First-principles data

Zr-Ag-Sn compound Zr$_{5}$AgSn$_{3}$ [No. 193], Cd$_\text{Ag}$, on 1 of 4 sublattice sites
functional: HSE06 hybrid DFT
remark: doubtful: it includes the strain energy of another functional's geometry
substitution energy: -0.01 eV

TiPt3S3Se5 [Cm]
functional: rev-vdW-DF2
calculated band gap: 0.00 eV

Ga$_{4}$NPAs$_{2}$ [No. 38], Sb$_\text{As}$, on 1 of 8 sublattice sites
functional: r2SCAN+rVV10
calculated gap between filled and empty levels: 0.000 eV

Nb-V-Mn compound Nb$_{4}$VMn$_{5}$ [No. 123]
functional: DFT (PBEsol)
density of states within about 0.2 eV of the Fermi level: 0.357 states/eV per atom

Ta-Ti-Fe compound Ta$_{5}$TiFe$_{2}$ [No. 115]
functional: MACE-MPA-0 (machine-learned potential)
transverse speed of sound in a polycrystal: 1.850 km/s
elastic Debye temperature: 246.1 K

LiScRhSb [F-43m], neutral Rh-on-Li antisite, 64-atom cell, from the pure elements
functional: r2SCAN meta-GGA
formation energy: 1.01 eV

Be$_{3}$N$_{2}$ (beryllium nitride) [No. 194]
functional: DFT (PBEsol)
formation energy: -1.12 eV/atom
experiment: formation enthalpy = -571.1 kJ/mol, or -1.184 eV/atom (hexagonal, 298.15 K)

wurtzite-stannite Cu2ZnGeS4 [Pmn2_1], Pb_Cu center, 1 out of 8
functional: r2SCAN meta-GGA
lattice constant a: 7.457 Å
lattice constant b: 6.646 Å
lattice constant c: 6.292 Å
mean distance from the doped site to its 4 nearest neighbours: 2.768 Å
change in volume per atom: 5.144 %

SrPdAuSi$_{2}$ (strontium palladium gold silicide) [No. 119], (1 0 0) facet, 4.3 Å slab
functional: HSE06 hybrid DFT
remark: doubtful
work function: 3.70 eV

SrAu$_{6}$Si (strontium gold silicide) [No. 166], (10-10) facet, 7.7 Å slab
functional: DFT (PBEsol)
work function: 4.37 eV

NbCoP (niobium cobalt phosphide) [No. 62], (0 1 0) facet, 7.1 Å slab
functional: r2SCAN+rVV10
electron affinity: 4.45 eV

Ir3B2 [Fdd2], (010) surface, 6.0 Å film
functional: HSE06 hybrid DFT
calculated band gap: 0.00 eV

NiO$_{2}$ (nickel oxide), S$_\text{O}$ in a sheet, on 1 of 24 sublattice sites
functional: AM05
remark: doubtful
ionization potential: 7.41 eV

Pd-Au-Cu compound Pd$_{5}$AuCu$_{2}$ [No. 139]
functional: PET-OMAD-S (machine-learned potential)
shear modulus (Hill average): 49.34 GPa
Young's modulus (Hill average): 135.5 GPa
elastic constant C11: 267.8 GPa
elastic constant C12: 105.5 GPa
elastic constant C13: 161.8 GPa
elastic constant C33: 211.4 GPa

Ti$_{3}$GaC (titanium gallium carbide) [No. 63]
functional: SevenNet-l3i5 (machine-learned potential)
formation energy: -0.69 eV/atom

Zr4AlAs [P4/mcc], neutral Zr vacancy, 24-atom cell
functional: r2SCAN meta-GGA
density of states within about 0.4 eV of the Fermi level: 0.785 states/eV per atom

LiCaUF8 (lithium calcium uranium fluoride) [I-4]
functional: AM05+U+SOC
remark: doubtful
largest spin moment on one atom: 0.358 μB
largest orbital moment on one atom, in size: 0.392 μB

Hf$_{6}$CuAs$_{2}$ (hafnium copper arsenide) [No. 189], (10-10) facet, 19.0 Å slab
functional: v2-sregTM
work function: 3.93 eV

Mg$_{2}$HfO$_{4}$ (magnesium hafnium oxide) [No. 12], (1 0 0) facet, 21.1 Å slab
functional: r2SCAN+rVV10
remark: doubtful: it includes the strain energy of another functional's geometry
surface energy: 0.95 J/m2

Ba$_{2}$La$_{4}$Sb$_{3}$O$_{2}$ [No. 139], V$_\text{O}$[0], 33-site supercell
functional: r2SCAN meta-GGA
density of states within about 0.4 eV of the Fermi level: 0.501 states/eV per atom

CuInSn [P42/mmc], (101) surface, 14.6 Å film
functional: r2SCAN meta-GGA
mean distance to the nearest neighbour: 2.722 Å
distance between the film's outermost nuclei: 12.96 Å
shortest distance between two atoms: 2.677 Å

ordered Ga$_{0.25}$Al$_{0.75}$P$_{0.5}$Sb$_{0.5}$ [No. 8]
functional: WC
hole mass (harmonic mean over directions): 0.186 m_e

Ta-Nb-Ru-Co compound TaNbRu$_{3}$Co$_{3}$ [No. 115], Ir$_\text{Ru}$ (next to 4 Co, 4 Nb and 4 Ru), Ir doping level: 16.7%
functional: rSCAN
density of states within about 0.4 eV of the Fermi level: 0.976 states/eV per atom

Co3Ga2Al [P4/mmm], neutral Al vacancy, 24-atom cell, from the pure elements
functional: r2SCAN meta-GGA
remark: doubtful: it includes the strain energy of another functional's geometry
formation energy: 3.16 eV

Ni3Sn2 [C2/m], As substituting for Sn (6-fold site), 1 in 12
functional: AM05
remark: doubtful: it includes the strain energy of another functional's geometry
substitution energy: 0.22 eV

Nb-Ni-Zn compound NbNi$_{2}$Zn$_{3}$ [No. 123], Mn$_\text{Ni}$, on 1 of 8 sublattice sites
functional: DFT (PBEsol)
density of states within about 0.4 eV of the Fermi level: 0.581 states/eV per atom
spin polarisation near the Fermi level: -9.62 %
largest spin moment on one atom: 3.196 μB

Ni$_{3}$B (nickel boride) [No. 63], (1 0 0) facet, 5.4 Å slab
functional: r2SCAN meta-GGA
surface energy: 2.77 J/m2

ZrMoGe (zirconium molybdenum germanide) [No. 62], (0 0 1) facet, 16.6 Å slab
functional: HSE12s
work function: 4.21 eV

Ti-Pt compound Ti$_{2}$Pt [No. 139], Co$_\text{Pt}$, on 1 of 9 sublattice sites
functional: HSEsol
density of states within about 0.4 eV of the Fermi level: 0.453 states/eV per atom

Ta-Ru-Ni compound Ta$_{5}$Ru$_{6}$Ni [No. 71], (0 0 1) facet, 19.1 Å slab
functional: BEEF-vdW
remark: doubtful: it includes the strain energy of another functional's geometry
surface energy: 2.60 J/m2

CsRbPdH$_{2}$ (cesium rubidium palladium hydride) [No. 63]
functional: r2SCAN meta-GGA
electron effective mass: 0.40 m_e

V-Mo-Ir compound VMo$_{4}$Ir$_{5}$ [No. 123], (1 1 0) facet, 5.8 Å slab
functional: DFT (PBEsol)
surface energy: 3.54 J/m2